2H-TaS2 in P63/mmc, Cd substituting for Ta, 1 in 8 by r2SCAN (remark: doubtful: it includes the strain energy of another functional's geometry) => ΔE_sub 4.03 eV
monoclinic ordered Cd0.6Hg0.4Se in Cm, No. 8, antimony substitutional on selenium (site 3 of 5), 1 in every 15 substituted by HSE06 (remark: doubtful: it includes the strain energy of another functional's geometry) => ΔE_sub 2.46 eV
BaMg2Si2 in I4/mmm, K substituting for Ba, 1 in 5 by PET-OMat-S (machine-learned potential) => ΔE_sub 1.23 eV
tetragonal Ba4 In2 O1 in I41/amd, No. 141, silicon substitutional on indium, 1 in every 8 substituted by HSE06 => ΔE_sub 0.68 eV
Hf8CN4 in R-3m, As substituting for N (site 2 of 2), 1 in 8 by HSE06 => ΔE_sub 3.92 eV
Nb3TiC2Sn2 in P3m1, As substituting for Sn (next to 6 Nb and 6 Sn), 1 in 8 by r2SCAN => ΔE_sub -0.38 eV
AlB2-type yttrium diboride, niobium substitutional on yttrium, 1 in every 18 substituted by r2SCAN => ΔE_sub -0.50 eV
monoclinic Ag1 Au1 O4 Pd2 in P2/m, No. 10, sulfur substitutional on oxygen (3-fold site), 1 in every 12 substituted by PBEsol (remark: doubtful: it relaxed to a cell whose proportions differ from the given one's by over 8%) => ΔE_sub 0.52 eV
monoclinic O6 Sc1 Sr2 Zr1 in C2/m, No. 12, fluorine substitutional on oxygen (3-fold site), 1 in every 18 substituted by SevenNet-l3i5 (machine-learned potential) => ΔE_sub -3.35 eV
rhombohedral Co4 Ga3 Mg1 in R-3m, No. 166, indium substitutional on gallium (8-fold site), 1 in every 12 substituted by MACE-MPA-0 (machine-learned potential) => ΔE_sub 1.27 eV
cotunnite hafnium(IV) oxide, molybdenum substitutional on hafnium, 1 in every 8 substituted by mBEEF (remark: doubtful: it includes the strain energy of another functional's geometry) => ΔE_sub 6.13 eV
delta-Al3Ni2 in P-3m1, No. 164, bismuth substitutional on aluminum (6-fold site), 1 in every 18 substituted by HSE06 (remark: doubtful: it includes the strain energy of another functional's geometry) => ΔE_sub 2.45 eV
tetragonal Mg2 Pd9 W1 in P4/mmm, No. 123, aluminum substitutional on magnesium, 1 in every 8 substituted by PET-OMAD-S (machine-learned potential) => ΔE_sub -0.70 eV
tetragonal tungsten hemiboride (W2B) in I4/mcm, No. 140, selenium substitutional on boron, 1 in every 8 substituted by r2SCAN => ΔE_sub 4.32 eV
orthorhombic Sb3 Sc4 Se1 in Cmmm, No. 65, niobium substitutional on antimony (site 1 of 2), 1 in every 12 substituted by LDA (remark: doubtful: it includes the strain energy of another functional's geometry) => ΔE_sub 4.61 eV
PtN2 in Pa-3, Au substituting for Pt, 1 in 8 by LDA (remark: doubtful: it includes the strain energy of another functional's geometry) => ΔE_sub 3.16 eV